Simulation summary

[PBEsol+SOC] hexagonal Ti2PtPdIn2 in P-6m2, hexagonal: electronic DOS in a window of about ±0.2 eV centered on the Fermi energy = 0.738 states/eV per atom
[HSE] MgNi2Al in P4/mmm, +1.5% uniaxial strain along [110]: electronic DOS in a window of about ±0.2 eV centered on the Fermi energy = 0.252 states/eV per atom, mean Fermi speed = 10.47 10⁵ m/s, E_strain = 1.787 meV atom⁻¹, tension-positive uniaxial stress = 2.461 GPa
[r²SCAN] orthorhombic BaAu2Si in Pmmn, orthorhombic: electronic DOS in a window of about ±0.2 eV centered on the Fermi energy = 0.497 states/eV per atom
[PBEsol+SOC] rhombohedral VPbO2 in R-3m, rhombohedral, uniaxial [11-20] strain of +2%, laterally clamped: electronic DOS in a window of about ±0.2 eV centered on the Fermi energy = 0.900 states/eV per atom, largest atomic spin magnetic moment = 1.678 Bohr magnetons, largest absolute orbital contribution to an atom's magnetic moment = 0.050 Bohr magnetons
[HSE12s+SOC] trigonal ZrTaSnS6 in P3m1, trigonal: electronic DOS in a window of about ±0.2 eV centered on the Fermi energy = 0.242 states/eV per atom
[GGA-PBEsol] PbCdSnSe3 in P3m1, on the lattice of PbCdSnS3: electronic DOS in a window of about ±0.2 eV centered on the Fermi energy = 0.034 states/eV per atom
[HSE] tetragonal Zr2Ag3 in P4/nmm, tetragonal: electronic DOS in a window of about ±0.2 eV centered on the Fermi energy = 0.505 states/eV per atom
[TM] tetragonal Pt2MgGa in P4/mmm, tetragonal: electronic DOS in a window of about ±0.2 eV centered on the Fermi energy = 0.258 states/eV per atom, mean Fermi speed = 8.355 10⁵ m/s
[MS-PBEl] Zr2AlSi2 in Immm: electronic DOS in a window of about ±0.2 eV centered on the Fermi energy = 0.424 states/eV per atom
[r²SCAN] tetragonal Ni2CuAl in I4/mmm, tetragonal: electronic DOS in a window of about ±0.2 eV centered on the Fermi energy = 0.307 states/eV per atom, mean Fermi speed = 7.070 10⁵ m/s
[GGA-PBEsol] tetragonal Ta2MoCo in P4/mmm, tetragonal: electronic DOS in a window of about ±0.2 eV centered on the Fermi energy = 0.785 states/eV per atom, mean Fermi speed = 3.373 10⁵ m/s
[GGA-PBEsol] monoclinic Na2NiZnO4 in P2/m, monoclinic: electronic DOS in a window of about ±0.2 eV centered on the Fermi energy = 0.372 states/eV per atom, modulus of rigidity (Hill average) = 63.07 GPa, Hill-averaged Young's modulus = 161.1 GPa, Poisson's ratio ν_H in the Hill approximation = 0.277, v_L (polycrystal) = 6.516 km s⁻¹, transverse acoustic velocity v_T in polycrystalline form = 3.620 km s⁻¹